Calculated properties

According to HSE06, the junction between (100)-oriented PtGe2 and (001)-oriented Ge (remark: an idealized interface; the same calculation in r2SCAN failed its lab check) has a barrier height for electrons (ΦB,n) of 0.81 eV and a p-type Schottky barrier height of -0.06 eV.

At the dielectric-dependent PBE0 level, a-Ga0.9Ta0.1O1.6/4H-SiC (remark: a learned potential made the glass) shows a computed electronic band gap of the insulating layer of 4.999 eV.

At the r2SCAN+rVV10 level, NbB(111) [Cmcm] deposited on Si3N4(10-10) [P63/m] shows a closest atomic contact across the interface of 1.52 Å and an interface dipole of -0.27 eV.

At the r2SCAN level, a Lu3Si5 contact on InGaAs2(110) shows a specific interface energy γi of -0.15 J m-2.